{"compound": "ScF3(100) (6-fold coordinated site)", "system": "reaction Sc* + 3 F* + HI(g) → Sc vacancy + ScF2I(g) + HF(g) at a top Sc atom (originally bonded to 6 F), surface unit cell of 1.62 nm²", "method": "RPBE//r2SCAN+rVV10", "remark": "r2SCAN+rVV10 missed its lab check on which materials etch; includes a rearrangement of the surface; the vacancy's form may be peculiar to r2SCAN+rVV10", "overall reaction energy per atom removed [eV]": 4.40}
{"compound": "GaF3(01-12) at its sixfold site", "system": "reaction Ga* + 3 F* + 2 C2H6(g) → Ga vacancy + GaF(C2H5)2(g) + 2 HF(g) at a top Ga atom (originally bonded to 6 F), 2.01 nm² cell", "method": "ωB97M-V//r2SCAN+rVV10", "remark": "r2SCAN+rVV10 missed its lab check on which materials etch", "overall reaction energy per atom removed [eV]": 6.01}